According to r²SCAN+rVV10//rev-vdW-DF2, Si2H6 adsorbed on Mo(110) already carrying 10.7 Si adatoms per square nanometre (1.12 nm² of surface per periodic cell) (remark: the same calculation in rev-vdW-DF2 missed its lab check on clean surfaces) has an adsorption energy (negative if bound) of -0.40 eV.
According to PW6B95-D3(BJ)//ωB97X-D3(BJ), the complex of RuO(CH3)F3 with Al(CH3)2F formed when RuOF4 and Al(CH3)3 exchange ligands in the gas phase (total electron spin 0) (remark: not checked against measurements) has an enthalpy at 298 K relative to the separated reactants of -338.3 kJ/mol.
At the GGA-PBEsol level, the band of the Ge-B stretch of BH2 bonded to two Ge (mixed with the skeletal bend at GeH bonded to B, Ge and two Si; the higher in wavenumber of 2 such; one mode per cell) at the reacting site after the step BH3(g) → BH2* + H* (at the two atoms of one dimer (bare Ge and bare Ge)) on clean 2×1-reconstructed Si(001) surface (cell covering 2.4 square nanometres) (remark: the product may have lower forms) shows a harmonic wavenumber of 581 cm-1.
At the rev-vdW-DF2 level, the band of the up-and-down vibration of H bonded to three Ru (mixed with the in-plane vibration of H bonded to three Ru; one mode per cell) at the reacting site before the step Me* + H* → CH4 (earlier: CH4 dissociates at a bond to H) on clean Ru(0001) surface (cell covering 1.0 square nanometres) (remark: such values missed their lab check in r2SCAN+rVV10) shows a harmonic wavenumber of 1144 cm-1.
According to r²SCAN with HSE06 band edges, Fe on C's site in 4H-SiC [P63mc] (on the 2a site with 4 Si neighbours at a mean 1.89 Å, with the pure elements as reservoirs) (remark: not checked against measurements) has a formation energy with Fermi level in mid gap of 5.50 eV and a most stable charge with Fermi level in mid gap of 1 e.
At the DD-PBE0 on HSE06 geometries level, a vacancy of Ga in zinc-blende GaAs [F-43m] (charge -1, spin 1, about C3v symmetry, nucleus: As with 3 Ga at 2.43 Å, 3.63 Å from the atom with the most spin) (remark: probably depends on the cell's size) shows a net spin on the atom (in its Voronoi cell) of 0.023 electrons.
At the RPBE on r²SCAN+rVV10 geometries level, a shorted capacitor of tetragonal (P4mm) PbTiO3 (001) between Pt(001) electrodes (17 cation planes thick, ending in PbO, at -2% biaxial strain, fcc Pt strained to fit the film, abrupt single-domain model) (remark: the same calculation in r2SCAN+rVV10 missed its lab check; includes any change in the interface's bonding) shows a change in the electron barrier on polarization switching (pointing away from the electrode minus toward it) of 0.64 eV.
According to CCSD(T)//ωB97X-D3(BJ), the polar dissociation of an isolated TiHF2 molecule to TiHF⁺ and F⁻ by electron impact (remark: not checked against measurements) has a thermochemical threshold energy at 0 K of 10.82 eV.
According to r²SCAN+rVV10, a gain peak (mostly the As-H stretch of AsH bonded to three Al) in the infrared difference spectrum (after less before, reacting groups only, field normal to the surface, 20 cm-1 line width) of the step AsH2C(CH3)3(g) → AsHC(CH3)3* + H* (at two bonded surface atoms (bare Al and bare As)) on clean AlAs(110) (cell covering 1.4 square nanometres) (remark: not checked against measurements; the product may have lower forms) has an infrared intensity gained (per cell, as that of one line of the same height) of 3.6 km/mol.
At the r²SCAN+rVV10//rev-vdW-DF2 level, an adlayer of atomic Cl on Si/Ti-terminated Ti5Si3(0001) (1.44 nm² cell) (remark: not checked against measurements; the surface itself rearranges; at best metastable in rev-vdW-DF2; run without spin, with rev-vdW-DF2's change with spin added; the program warned about an electronic state; may be far too high, as forms that rebuild the surface were set aside) shows a mean formation energy per adsorbate (12.5 per nm², against Cl2(g)) of -1.92 eV.
According to LAK on r²SCAN geometries, an O atom (bonded to 2 In and 2 Zn; 3.62 Å from the defect) at interstitial H (charge -1; as H on metal; nearest metals Ga at 1.6 Å, Zn at 2.0 Å, Ga at 2.7 Å, Ga at 2.8 Å and Zn at 3.0 Å) in a-InGaZnO4 obtained at a quenching rate of 3 K ps⁻¹ (remark: such values missed their lab check; a learned potential made the glass; usually not the lowest form at this charge) has a quadrupole coupling C_Q of ¹⁷O of -2.19 MHz.
According to r²SCAN+rVV10//rev-vdW-DF2, hydrogen loss from adsorbed PH2 (PH2* → PH* + H*) on the Ni/Si-terminated NiSi(010) slab with bulk axes b < a < c (remark: the same calculation in rev-vdW-DF2 missed its lab check) has an activation barrier from the adsorbed reactant of 0.08 eV.
According to rev-vdW-DF2, acac-covered IrAl(110) with Al/Ir termination (1.02 nm² cell, acac: acetylacetonate) (remark: not checked against measurements; lies above a mixture of thinner and denser layers in rev-vdW-DF2) has a mean formation energy per adsorbate (3.9 per nm², against CH4(g), H2O(g) and H2(g)) of 4.63 eV.
According to r²SCAN, substitutional Cr on the Cu site at the (111) extrinsic stacking fault in Cu (copper) [Fm-3m] (remark: this method missed its lab check) has a change in the fault energy per 1% of sites (estimated for a dilute random solution) of -0.6 mJ/m².
According to transition-state theory on CCSD(T)//PBE0-D3(BJ), the gas-phase reaction InMe2(NiPr2) → InMe2(NHiPr) + propene (remark: not checked against measurements) has a log10 of the high-pressure rate constant in s⁻¹ (200 °C) of -16.9, a log10 of the high-pressure rate constant in s⁻¹ (300 °C) of -11.6 and a log10 of the high-pressure rate constant in s⁻¹ (400 °C) of -7.8.
According to PBEsol ΔSCF on r²SCAN+rVV10 geometries, a C atom (bonded to 3 H and Si; one of 3 alike) of intact adsorbed SiMe3(OMe) on a-Al2O3 (7.2 OH/nm²) (adsorbed at a surface density of 0.90 × 10¹⁴ per cm²) (remark: its lab check passed, but had no case like this; one small patch, and a learned potential made the glass; the surface is metastable, as it has a lower form) has a core-level C 1s binding energy (from the vacuum level of the adsorbate-free surface, calibrated to one measured line) of 289.84 eV.